First-principles data

alpha-quartz SiO2, nearest-neighbor Zr_{Si}–S_{O} pair, charge +3, spin 1/2, about C1 symmetry, nucleus: Zr with 6 O at 1.88 to 2.63 Å, part of the defect, 3.82 Å from the atom with the most spin | r2SCAN on HSE06 geometries | quadrupole coupling eQVzz/h of ⁹¹Zr: -56.3 MHz | net spin on the atom (in its Voronoi cell): 0.003 electrons
amorphous HfO2 with 6.7 OH/nm², band of the O-H stretch of weakly hydrogen-bonded OH bonded to two Hf (the higher in wavenumber of 2 such; 2 modes per cell) at the reacting site before the step O-H* + O-HfCl3* → (O)2HfCl2* + HCl (earlier: HfCl4 binds at O-H and loses Cl as HCl), slab model with a cell area of 1.2 nm² | r2SCAN+rVV10 (remark: not checked against measurements; one small patch, and a learned potential made the glass) | infrared intensity (per cell, field normal to the surface): 51 km/mol
amorphous oxide with a metal composition of In:Ga:Zn = 2:1:2, In atom (bonded to 5 O; 3.76 Å from the defect) at an O vacancy holding one H (charge -1; as H on metal; the missing O was bonded to 2 In and 2 Zn; nearest metals In at 2.0 Å, Zn at 2.0 Å, In at 2.1 Å, Zn at 2.3 Å and Ga at 3.4 Å) | LAK on r2SCAN geometries (remark: such values missed their lab check, which had only other elements; a learned potential made the glass; it may ionize in a larger cell; metals trap two of the electrons, and in HSE06 such forms are almost never as stable as charge +1) | quadrupole coupling C_Q of ¹¹⁵In: 322 MHz
clean Cu(100), ordered monolayer of the thiol C11H22S (R-SH → RS* + ½ H2, R = undec-10-enyl), 4.51 × 10¹⁴ molecules/cm², 2 per cell | rev-vdW-DF2 (remark: this kind of calculation missed its lab check; without the metal adatoms that real thiolates bind) | monolayer thickness (from the uncoated surface's top atom to the molecules', not counting H): 13.1 Å